Computed values

We ran optB86b-vdW on an antiparallel bilayer of H-WTe2 on GaS midway between AbbA BaB and AbbA CbC stacking (sites lettered from the bottom, anions in capitals, strained to a common lattice) (remark: not checked against measurements; sensitive to the choice of valence shells) and found that its stacking energy relative to AbbA BaB is 20.86 meV per unit cell and its interlayer gap Δz between the interfacial atomic planes is 3.444 Å.